{"compound": "Si₃Ge₄", "space_group": "C2/m, No. 12", "method": "SCAN", "remark": "doubtful", "electron band mass [m₀]": 0.27}
{"compound": "Cu2GaAlS4", "space_group": "I-4", "system": "+3% uniaxial strain along [110]", "method": "DFT-r2SCAN", "electron band mass [m₀]": 0.22}
{"compound": "strontium copper gold antimonide (Sr₄CuAuSb₂)", "space_group": "P4/mmm, No. 123", "method": "DFT-r2SCAN", "electron band mass [m₀]": 0.17}
{"compound": "wolframite NiWO₄", "system": "ε_[010] = +3%, uniaxial", "method": "DFT-PBEsol", "electron band mass [m₀]": 0.89}